O_i in a-In-Ga-Zn-O (In:Ga:Zn = 4:1:1), at a site where it rests at charge 0 as a peroxide ion, with O bonded to Zn at 2.08 Å, In at 2.16 Å, and O bonded to In at 2.18 Å, In at 2.31 Å, Zn at 2.36 Å, Fermi level at the conduction band minimum, against ½O2 by HISS (remark: a learned potential made the glass; not checked against measurements, and a related check on crystals missed; one site in one model) -> E_form, charge state 0 0.51 eV, E_form, charge state -2 -1.23 eV
reaction RuCp2* → Ru(cyclo[CCHCHCHCH])(Cp)* + H* on Ru(10-11) by harmonic transition-state theory on r²SCAN+rVV10//rev-vdW-DF2 (remark: the same calculation in rev-vdW-DF2 missed its lab check on barriers) -> 200 °C forward rate constant, log10(k/s⁻¹) 10.5, 300 °C forward rate constant, log10(k/s⁻¹) 10.9, 400 °C forward rate constant, log10(k/s⁻¹) 11.2, 300 °C reverse rate constant per site at unit coverages, log10(k/s⁻¹) -17.7, log10 of the reactive sticking probability at 300 °C 0.0
surface reaction Ir(CH2CHCH2)2* + O* ⟶ Ir(CH2CHCH2)* + CH2CH(CH2)O* on the Ir(211) slab by harmonic transition-state theory on RPBE//rev-vdW-DF2 (remark: only an estimate, as no saddle converged) -> log₁₀(k_1/s⁻¹), forward step, per site with θ = 1 for each adsorbed reactant, T = 200 °C -12.5, log₁₀(k_1/s⁻¹), forward step, per site with θ = 1 for each adsorbed reactant, T = 300 °C -7.8, log₁₀(k_1/s⁻¹), forward step, per site with θ = 1 for each adsorbed reactant, T = 400 °C -4.6, 300 °C reverse rate constant per site at unit coverages, log10(k/s⁻¹) -1.4
gas-phase reaction BCl2(OtBu) → BCl(OtBu) + Cl by a collision-limit estimate on ωB97M-V//PBE0-D3(BJ) (remark: not checked against measurements) -> log10 of the upper limit to the high-pressure-limit rate constant (s⁻¹) at 200 °C -37.8, log10 of the upper limit to the high-pressure-limit rate constant (s⁻¹) at 300 °C -28.2, log10 of the upper limit to the high-pressure-limit rate constant (s⁻¹) at 400 °C -21.4